Simulation summary

Within PET-OMat-S (machine-learned potential), the (001) surface of CdSb4 (space group P21/c) (4.5 Å film) is found to have a surface energy γ of 0.2 J m-2.

As substituting for Si in Mn4Si3Ge (space group R3) (16.7% As) was studied in PBEsol, where its lattice parameter a equals 6.389 angstrom, its c equals 7.896 angstrom, its ⟨d⟩ from the doped site to its 13 NNs equals 2.621 angstrom and its change in cell volume per atom equals 1.203 %.

Within PBE, the (010) surface of W3GeSi5 (space group Cm, #8) (slab thickness = 4.6 Å) is found to have a density of states within about 0.2 eV of the Fermi energy of 0.447 states/eV per atom.

Within PBEsol, the (001) surface of Sc2AlN3 (space group I4/mmm, #139) (slab thickness = 19.6 Å) is found to have an electron affinity of 2.8 eV.

Within PBEsol, the (010) surface of MoWGeSi3 (space group Amm2, #38) (slab thickness = 6.8 Å) is found to have a density of states within about 0.2 eV of the Fermi energy of 0.713 states/eV per atom.

Within rev-vdW-DF2, the (110) surface of ordered Hf0.5Ti0.5N (space group P4/mmm, #123) (slab thickness = 8.8 Å) is found to have a work function φ of 2.5 eV.

A 2D form of ordered MoS1.5Se0.5 (space group C2/m, #12) (2 ML) was studied in LDA, where its cleavage energy equals 0.3 J m-2.

Within PBE0, Na4Br3Cl (space group Pm-3m) is found to have a calculated maximum gap around the Fermi energy of 6.220 eV and a calculated energy separation between the highest filled and lowest empty states of 6.220 eV.

The (001) surface of MgK2H2F2 (space group I4/mmm, #139) (slab thickness = 6.6 Å) was studied in SevenNet-l3i5 (machine-learned potential), where its surface energy γ equals 0.1 J m-2.

Ga_Si (site 5 of 7) in Sn2Ge3Si7 (space group P3m1, #156) (on 1 of 21 sublattice sites) was studied in PBEsol, where its density of states within about 0.4 eV of the Fermi energy equals 0.095 states/eV per atom.

V_S^× in AuKS (space group Cmcm, #63) (24-site supercell) was studied in r2SCAN, where its mean outward relaxation of the nearest neighbours around the defect equals -0.233 angstrom and its maximum atomic displacement in the host lattice equals 0.383 angstrom.

Within PBEsol, the (100) surface of Ni2FeMn (space group I-4m2, #119) (slab thickness = 5.2 Å) (remark: not the ground state) is found to have a work function φ of 4.7 eV.

V_Li^× in BiLi6RbO6 (space group R-3m, #166) (supercell size: 28 atoms, reference: pure elements) was studied in MACE-MPA-0 (machine-learned potential), where its formation enthalpy equals 3.6 eV.

Within r2SCAN, Ir substituting for Pt in Cs2PtC2 (space group P-3m1) (1 in 6) is found to have a calculated energy separation between the highest filled and lowest empty states of 0.000 eV.

Within PBE, V_K^× in NbTaK2O6 (space group Fm-3m, #225) (supercell size: 40 atoms, reference: pure elements) (remark: doubtful: it includes the strain energy of another functional's geometry) is found to have a formation enthalpy of 4.3 eV.

Within PBE, GaAl2InO6 (space group R3, #146) is found to have an incompressibility of 191 GPa.

Zr2SrBaO6 (space group R3m, #160) was studied in rigid-ion Morse (force field) (remark: doubtful), where its Hill-averaged Poisson ratio equals 0.261, its polycrystalline longitudinal sound velocity equals 7.448 km/s, its polycrystalline shear wave velocity equals 4.234 km/s and its Debye temperature from elastic wave velocities equals 573.5 K.

O_N (next to 3 Sc and 3 Y) in InScY2N4 (space group R3m, #160) (25% O-doped) was studied in PBEsol, where its lattice parameter a equals 3.329 angstrom, its c equals 32.31 angstrom, its ⟨d⟩ from the doped site to its 6 NNs equals 2.366 angstrom and its change in cell volume per atom equals -1.130 %.

Sc3Li2NaN3Cl3 (space group Cm, #8) was studied in PBEsol, where its static k value equals 14.

V3WNb2C3 (space group R3, #146) was studied in PBEsol, where its average volume per atom equals 12 Å³ per atom.

B substituting for C in Si7C (space group P-43m) (1 in 4) was studied in PBE, where its ΔE_sub equals -0.7 eV.

In3AlGa4As8 (space group Pm) was studied in PBEsol, where its me* equals 0.03 m_0.

A 2D form of ordered Cd0.5Zn0.5Cl2 (space group C2/m, #12) (1-layer-thick film) was studied in PBE+D3(BJ), where its cleavage energy equals 0.2 J m-2.

Within PBEsol, the (110) surface of Mn2V2O7 (space group C2/m) (15.0 Å film) is found to have a magnetic moment per atom of 0.9 μ_B/atom.

Within HSE06, In3P2As (space group I-4m2, #119) is found to have a calculated maximum gap around the Fermi energy of 0.983 eV and a calculated energy separation between the highest filled and lowest empty states of 0.983 eV.

Within PBEsol, Mn3FeCo4B4 (space group Amm2) is found to have a mass density of 8.109 g cm⁻³, a mean nearest-neighbour distance of 2.103 angstrom, a lattice parameter a of 4.115 angstrom, a unit cell dimension b of 7.154 angstrom, a c of 6.951 angstrom and a mean separation ⟨d⟩ between iron and its 15 closest neighbors of 2.448 angstrom.

A 2D form of YCI (space group C2/m, #12) (1-layer-thick film) was studied in LDA, where its density of states within about 0.2 eV of the Fermi energy equals 0.299 states/eV per atom.

Within r2SCAN+D3(BJ), Cu_Mg in ordered Mg0.75Zn0.25O (space group Pm-3m, #221) (on 1 of 12 sublattice sites) is found to have a total spin moment ms of the cell of 1 μB and a maximum atom-resolved spin moment of 0.687 μB.

Within SevenNet-0 (machine-learned potential), Ga2InScO6 (space group Cm, #8) is found to have a ΔHf of -2.2 eV per atom.

The (010) surface of AlInCu2O4 (space group C2/m, #12) (slab thickness = 7.6 Å) was studied in vdW-DF-C09 (remark: doubtful: it includes the strain energy of another functional's geometry), where its surface energy γ equals 1.3 J m-2.

Within PBE, F_i^× in orthorhombic lanthanum dititanate (space group Cmc21, #36) (44-site supercell) is found to have a calculated maximum gap around the Fermi energy of 2.177 eV and a calculated energy separation between the highest filled and lowest empty states of 0.830 eV. Experimentally, undoped La2Ti2O7 (monoclinic perovskite, P21) has a band gap of 3.8 eV.

Within PET-OMAD-S (machine-learned potential), HfVB4 (space group Immm) is found to have a ΔHf of -0.9 eV per atom.